Computed values

When the band of the O-H stretch of OH bonded to Ge (2 modes per cell) at the reacting site before the step O-H* + Hf(NMe2)4 → O-Hf(NMe2)3* + HNMe2 on 2×1-reconstructed (100) face of germanium with each row consisting of identically oriented OH–Ge–Ge–H dimers (in-plane cell area of 1.3 nm²) is calculated with rev-vdW-DF2, the mean length of the stretching bonds is 0.976 Å. We ran HSE06 hybrid DFT on hydrogen interstitial near the interface between monoclinic HfO2(001) and amorphous SiO2 (3.2 Å from interface 2 in a-SiO2, bonded to 1 O for q = +1 and to 1 Si for q = -1) (remark: one site in one model; shallow levels aren't counted; its depth differs with its charge) and found that its stable charge with the Fermi level at the VBM of monoclinic HfO2 is 1 e and its stable charge with the Fermi level at the CBM of monoclinic HfO2 is -1 e. When the gas-phase reaction ZnH(vinyl) → Zn + C2H4 is calculated with ωB97M-V//PBE0-D3(BJ) (remark: not checked against measurements; spin-contaminated), the activation enthalpy at 298 K (one step) is 328.6 kJ/mol, the Gibbs energy of activation at 298 K and 1 bar (one step) is 326 kJ/mol, the Gibbs energy of activation at 500 K and 1 bar (one step) is 324 kJ/mol and the Gibbs energy of activation at 700 K and 1 bar (one step) is 323 kJ/mol. We ran r2SCAN meta-GGA on the bcc Mo(110) / 4 atomic planes of fcc Al(111) / bcc Mo(110) junction (stacking listed from the bottom, up to 2.8% strain, close-packed rows aligned) (remark: this method missed its lab check; an idealized interface; a layer is distorted or partly rebuilt) and found that its work of adhesion (between the Al and the upper Mo) is 4.01 J/m². When the gas-phase dissociative ionization e⁻ + AsH(vinyl) → As(vinyl)⁺ + H + 2 e⁻ is calculated with ωB97M-V//ωB97X-D3(BJ) (remark: not checked against measurements), the thermochemical threshold energy at 0 K is 11.11 eV. When gaseous Sc(SH)⁻ (anion of: (sulfanyl)scandium) is calculated with ωB97M-V//ωB97X-D3(BJ), the ground-state spin multiplicity is 2. When an O atom (bonded to 1 In, 1 Ga and 2 Zn; 3.14 Å from the defect) at an O vacancy holding two H (charge +2; as one H on metal and a hydroxyl; the missing O was bonded to 4 In; nearest metals In at 2.3 Å, In at 2.3 Å, In at 2.3 Å, In at 2.6 Å and Ga at 3.6 Å) in low-density amorphous InGaZnO4 (5.53 g/cm³) is calculated with HSE06 on r2SCAN geometries (remark: such values missed their lab check; a learned potential made the glass), the quadrupole coupling C_Q of ¹⁷O is -3.36 MHz. We ran PBEsol ΔSCF on r2SCAN geometries on Sn on Si's site next to a vacancy of Si in α-quartz SiO2 in P3221 (charge 0, atom: O with 1 Si at 1.58 Å and 1 Sn at 1.91 Å, 1.9 Å from the defect) (remark: such values missed their lab check) and found that its core-level O 1s binding-energy shift (relative to the perfect crystal) is -1.08 eV. When AlO* + * → Al* + O* on Ru(0001), with * a surface site is calculated with r2SCAN+rVV10//rev-vdW-DF2 (remark: this method puts whole depositions too far uphill), the reaction energy (each species adsorbed separately) is -0.26 eV. When the C_O defect in HfO2 in Pca21, no. 29 (charge +1, spin 1/2, on the O site with 4 Hf at a mean 2.18 Å, about C1 symmetry, nucleus: O with 1 C at 1.44 Å and 4 Hf at 2.13 to 2.74 Å, 1.44 Å from the atom with the most spin) is calculated with HSE06 hybrid DFT (remark: the electron may be partly the host's own), the principal ¹⁷O hyperfine value (smallest in size) is 5.24 MHz, the principal ¹⁷O hyperfine value (middle in size) is 7.36 MHz, the principal ¹⁷O hyperfine value (largest in size) is -48.3 MHz and the core-polarization part of the isotropic ¹⁷O hyperfine coupling is 13.9 MHz. We ran ωB97M-V//ωB97X-D3(BJ) on gaseous SnMe3(NHtBu) (name: (tert-butylamido)trimethyltin) (remark: the ion is at best metastable) and found that its Sn 5p share of the extra electron's orbital in the relaxed anion is 32 %, its Sn 5s share of the extra electron's orbital in the relaxed anion is 18 %, its N 2p share of the extra electron's orbital in the relaxed anion is 16 %, its C 2p share of the extra electron's orbital in the relaxed anion is 14 %, its C 2s share of the extra electron's orbital in the relaxed anion is 5 % and its H 1s share of the extra electron's orbital in the relaxed anion is 5 %. We ran harmonic transition-state theory on optB88-vdW//rev-vdW-DF2 on *Al(CH3)3Cl + *Ti(CH3)Cl2 → *Ti(CH3)2Cl2 + *Al(CH3)2Cl on Al-terminated Al3Ti(110) (remark: the same calculation in rev-vdW-DF2 missed its lab check on barriers; an adsorbate has partly split; the saddle is only one stage's, and another may be higher; DFT didn't follow the whole path) and found that its log10 of the backward rate constant in s⁻¹ (300 °C, per site at unit coverages) is 7.6. We ran HSE06 on r2SCAN+rVV10 geometries on wurtzite Al0.75Sc0.25N with Si on 12.5% of the cation sites and compensating vacancies on 4.17% of the cation sites (stress-free, one quasi-random Al28Sc12Si6N48 cell, uniform polarization reversal through the layered hexagonal structure) (remark: not checked against measurements) and found that its switching barrier is 178.4 meV per formula unit. We ran ωB97M-V//ωB97X-D3(BJ) on the gas-phase dissociative ionization e⁻ + SiHCl3 → SiCl3⁺ + H + 2 e⁻ (remark: not checked against measurements) and found that its thermochemical threshold energy at 0 K is 11.68 eV. We ran transition-state theory on optB88-vdW//r2SCAN+rVV10 on the reaction [C5H4N]* + RuCp2 → C5H5* + [C5H4N]Ru(C5H5)* (RuCp2 = bis(cyclopentadienyl)ruthenium) at a full inhibitor layer of pyridine (bound by pyridine → C5H4N* + ½ H2; 4.5 per nm²), less one molecule per cell, on bare TiN(100) (1.78 nm² cell, gas at 10 Pa) (remark: not checked against measurements; a structure isn't fully relaxed; from a constrained structure, not a true saddle; the final products' energy is unknown; with estimated vibrations) and found that its log10 of the net rate per site in s⁻¹, ignoring competing reactions (150 °C) is -69.3, its log10 of the net rate per site in s⁻¹, ignoring competing reactions (250 °C) is -56.0 and its log10 of the net rate per site in s⁻¹, ignoring competing reactions (350 °C) is -47.0. We ran rev-vdW-DF2 on an ordered monolayer of the amine C10H6F17N (R-NH2 → RNH2*, R = 1H,1H,2H,2H-perfluorodecyl) on clean Cu(111) (packing density 3.64 molecules/nm², 2 per supercell) (remark: not checked against measurements) and found that its reaction energy per molecule (from the uncoated surface and the gas, negative if favourable) is -1.27 eV, its reaction energy per area (from the uncoated surface and the gas, negative if favourable) is -4.6 eV/nm² and its work function of the uncoated surface is 5.05 eV. We ran LAK on r2SCAN geometries on a Ga atom (bonded to 5 O at 1.87 to 2.02 Å) in a-In-Ga-O (cation ratio In:Ga = 3:1) (quenched, defect-free, sample ID 1) (remark: such values missed their lab check; a learned potential made the glass) and found that its quadrupole coupling C_Q of ⁷¹Ga is 16.5 MHz. We ran r2SCAN+rVV10 on one He atom on free-standing graphene with a six-atom hole (one ring) (physisorbed) and found that its distance from the sheet's mid-plane is 2.46 Å, its lateral distance from the defect's centre is 0.01 Å, its Bader charge of He is -0.01 e, its shortest distance from the guest He to the sheet's C is 3.81 Å, its largest displacement of an atom of the sheet is 0.00 Å and its net spin moment is 0.00 μB. We ran rev-vdW-DF2 on freestanding 1T-PtSe2 monolayer with one H adatom and found that its most stable charge with Fermi level in mid gap is 0.00 e. When polar o-phase Hf0.5Zr0.5O2 (Pca2_1) doped with Y on 6.25% of cation sites, with 1.56% of the O sites vacant for charge compensation and a further 3.12% vacant uncompensated (cell and ions relaxed to zero stress, single Hf15Zr15Y2O61 SQS cell, single-domain state, 1 along the long axis, 3 along P measured from the fluorite phase) is calculated with DFT (PBEsol) (remark: not checked against measurements), the piezoelectric constant e33 is -1.62 C/m², the piezoelectric constant e31 is -1.07 C/m², the piezoelectric constant e32 is -1.43 C/m², the piezoelectric constant e15 is -0.18 C/m² and the piezoelectric constant e24 is 0.65 C/m². When the isolated neutral Ca–Ti diatomic system (lowest state found, head-on (180° c.m. scattering), c.m. energies) is calculated with scalar-relativistic LDA (remark: not checked against measurements), the distance of closest approach (at 1000 eV) is 0.4808 Å and the distance of closest approach (at 3000 eV) is 0.320 Å. When (0001)-oriented wurtzite Al0.67Sc0.33N between shorted (111)-oriented aluminum electrodes (8 cation planes thick, ordered alloy with zigzag chains of the rarer cation, fcc Al strained to fit the film, abrupt single-domain model, with 1/3 O added for each outermost cation at its top interface) is calculated with PBEsol on r2SCAN+rVV10 geometries (remark: not checked against measurements; an electrode reconstructed), the difference between the polarities in the two interfaces' mean electron barrier (polarized up minus down) is -0.52 eV and the energy difference between the polarities (polarized up minus down) is -0.23 J/m². When gaseous SiI(OH)3 is calculated with ωB97X-D3(BJ), the dipole moment is 0.64 D. We ran ωB97M-V/SMD//B3LYP-D4 with no outer waters and a literature proton hydration energy on the aqueous equilibrium [In(C3H3O4)(H2O)5]²⁺ ⇌ [In(C3H2O4)(H2O)4]⁺ + H2O + H⁺ (ligand, in any protonation state: malonate) (remark: this method missed its lab check; the method's mean absolute error on like measurements is 4.1 log units) and found that its pKa at 25 °C is -2.3 and its standard Gibbs energy of reaction at 25 °C is -13.4 kJ/mol. When the silicon adatom on a (011)-oriented, Si-terminated surface of MnP-structure PdSi (most stable bulk-truncated termination) is calculated with RPBE + transition-state theory with r2SCAN vibrations (remark: the same calculation in r2SCAN missed its lab check on pure metals' adatoms; this ideal face wouldn't be stable in equilibrium), the log10 of the defect's own diffusion coefficient in cm²/s at 300 °C (across [100]) is -6.6. We ran rev-vdW-DF2 on an ordered monolayer of the thiol C6H5F9S (R-SH → RS* + ½ H2, R = 1H,1H,2H,2H-perfluorohexyl) on clean Mo(110) (packing density 2.38 molecules/nm², 1 per supercell) (remark: this kind of calculation missed its lab check; such tilts were far too large) and found that its tilt of the tails from the surface normal is 66 degrees. We ran r2SCAN-D4/SMD//B3LYP-D4 on the aqueous reaction CH3C(O)OOH + GeH2(GeH3)2 → CH3COOH + GeH2(GeH3)(OGeH3) (undissociated molecules at 1 mol/L in pure water, no explicit solvent) (remark: checked against only a few measurements) and found that its Gibbs energy of reaction at 25 °C is -328.3 kJ/mol. We ran ωB97X-D3(BJ) on the RhCl(CO)2···CH4 precursor complex on the gas-phase oxidative-addition pathway to RhH(CH3)Cl(CO)2 (singlet state) and found that its C-H distance (bond that the reaction breaks) is 1.12 Å, its C-H Mayer bond order (bond that the reaction breaks) is 0.87, its Rh-C distance (bond that the reaction forms) is 2.45 Å, its Rh-C Mayer bond order (bond that the reaction forms) is 0.21, its Rh-H distance (bond that the reaction forms) is 2.09 Å and its Rh-H Mayer bond order (bond that the reaction forms) is 0.13. When the cleavage of the Ga–P bond by aqueous OH⁻ in the Ga(OH)2(H2O)-PH2 cluster model of GaP (4 more waters included explicitly, 1 mol dm⁻³ etchant, proceeds by hydrolysis) is calculated with LC-ωPBE-D3(BJ)/SMD//B3LYP-D4 (remark: this method missed its lab check; the vibrations don't confirm a saddle; the metal has fewer neighbors than in many solids, so may react far more easily than its film; the metal may hold too few waters; ωB97M-V's barriers on metals are below measured ones), the Gibbs energy barrier at 25 °C (largest rise from the reactants or any minimum reached first) is 92.4 kJ/mol and the log10 of the Eyring rate per bond in s⁻¹ (25 °C, 1 mol/L of etchant) is -3.4. When an In atom (bonded to 5 O at 2.03 to 2.40 Å) in non-crystalline In–Ga–Zn oxide with [In]:[Ga]:[Zn] = 3:1:2 (quenched, defect-free, sample ID 1) is calculated with r2SCAN with semicore states (remark: such values missed their lab check, which had only other elements; a learned potential made the glass), the quadrupole coupling C_Q of ¹¹⁵In is -385 MHz. We ran scalar-relativistic r2SCAN on an isolated pair of neutral Ar and Y atoms (lowest electronic state found, spin-unrestricted) (remark: spin-contaminated, so the true ground state's may differ) and found that its net number of unpaired spins (2.2 Å apart) is 1, its net number of unpaired spins (2.4 Å apart) is 1, its net number of unpaired spins (2.6 Å apart) is 1, its net number of unpaired spins (2.8 Å apart) is 1, its net number of unpaired spins (3 Å apart) is 1 and its net number of unpaired spins (3.25 Å apart) is 1. When a Sn atom (bonded to 4 N, and to 2 Rh of the surface) of intact adsorbed Sn(NMe2)4 on clean Rh(111) (surface coverage 1.01 nm⁻²) is calculated with r2SCAN ΔSCF on r2SCAN+rVV10 geometries (remark: not checked against measurements; partly dissociated, with a bond stretched by over 18%; at best metastable, as a reacted form is lower), the core-level Sn 3d5/2 binding-energy shift (relative to Sn bonded to 4 N in gaseous Sn(NMe2)4, after adding the adsorbate-free surface's work function) is -1.25 eV, the initial-state part of the Sn 3d5/2 shift (relative to Sn bonded to 4 N in gaseous Sn(NMe2)4, after adding the adsorbate-free surface's work function) is 1.09 eV and the final-state (screening) part of the Sn 3d5/2 shift (relative to Sn bonded to 4 N in gaseous Sn(NMe2)4, after adding the adsorbate-free surface's work function) is -2.34 eV.